DFT results

CaRbSb in P4/nmm by hybrid DFT (HSE06) -> calculated band-gap energy 2.24 eV
CeInTe2 in R-3m by hybrid DFT (HSE06) -> calculated band-gap energy 0.61 eV
K$_2$GeCl$_4$F$_2$ in C2/m by hybrid DFT (HSE06) -> calculated band-gap energy 4.56 eV
Co$_2$CdMgF$_8$ in Cmmm by hybrid DFT (HSE06) -> calculated band-gap energy 4.50 eV
C$_{13}$H$_{12}$O$_5$ in P2$_1$ by hybrid DFT (HSE06) -> calculated band-gap energy 4.63 eV
Sr2CaRhO6 in Fm-3m by DFT (r2SCAN) -> calculated band-gap energy 0.15 eV
MnCaI$_4$ in C2/m by hybrid DFT (HSE06) -> calculated band-gap energy 3.75 eV
B1 MgSe by hybrid DFT (HSE06) -> calculated band-gap energy 2.65 eV; vs lab value: MgSe (zinc blende, F-43m): band gap 4.05 eV (300 K)
GaZnAgF$_6$ in P-31c by hybrid DFT (HSE06) -> calculated band-gap energy 4.12 eV
Al$_2$CuLiS$_4$ in I-4 by hybrid DFT (HSE06) -> calculated band-gap energy 3.62 eV
ZrPtCuSi2 in I-4m2 by DFT (r2SCAN) -> calculated band-gap energy 0.00 eV
CuGeAsS in R3m by hybrid DFT (HSE06) -> calculated band-gap energy 0.39 eV
MgZn2-type Re$_2$Sm by DFT (r2SCAN) (remark: 4f levels left out) -> calculated band-gap energy 0.00 eV
C6H10AuCl in P41 by hybrid DFT (HSE06) -> calculated band-gap energy 4.66 eV
PaLiKSe$_3$ in Cmcm by r²SCAN+rVV10 -> calculated band-gap energy 0.85 eV
Ba$_4$SiTeI$_2$ in P2/m by r²SCAN+rVV10 -> calculated band-gap energy 0.00 eV
BiDy$_3$O$_7$ in Cmcm by hybrid DFT (HSE06) (remark: 4f levels left out) -> calculated band-gap energy 2.74 eV
SrFe2(P2O7)2 in P-1 by hybrid DFT (HSE06) -> calculated band-gap energy 3.93 eV
SnAu$_2$F$_8$ in P-1 by r²SCAN+rVV10 -> calculated band-gap energy 1.93 eV
C$_3$H$_{12}$NNaO$_8$P$_2$ in P-1 by hybrid DFT (HSE06) -> calculated band-gap energy 6.67 eV
BaSb2B4O12 in C2/c by hybrid DFT (HSE06) -> calculated band-gap energy 5.48 eV
NbAg$_3$O$_4$ in Pmn2$_1$ by hybrid DFT (HSE06) -> calculated band-gap energy 2.50 eV
C$_{10}$H$_7$Br$_2$NO$_3$S in P-1 by hybrid DFT (HSE06) -> calculated band-gap energy 3.56 eV
AcCeTl$_2$Se$_4$ in P2/m by hybrid DFT (HSE06) -> calculated band-gap energy 2.10 eV